Computed values

Compound & Space group & Case & Method & Remark & Result \\
\hline
Sn2SiGe3 & P3m1 & - & DFT-PBEsol & doubtful & electronic density of states near the Fermi level (within about 0.2 eV) 0.055 states/eV per atom \\
(111)-oriented L12 Ni$_3$Fe surface & Pm$\bar{3}$m, no. 221 & 4.1 Å film & vdW-DF-cx & - & electronic density of states near the Fermi level (within about 0.2 eV) 1.232 states/eV per atom; spin polarization P close to the Fermi level -67.82 %; max. atomic spin moment m$_s$ 2.955 μB \\
(100)-oriented orthorhombic Au$_3$Bi surface & Pmmn, no. 59 & 4.6 Å film & DFT-PBE & doubtful & electronic density of states near the Fermi level (within about 0.2 eV) 0.310 states/eV per atom \\
(001)-oriented rocksalt scandium monoselenide surface & Fm$\bar{3}$m, no. 225 & 10.8 Å film & DFT-r2SCAN & - & electronic density of states near the Fermi level (within about 0.2 eV) 0.585 states/eV per atom \\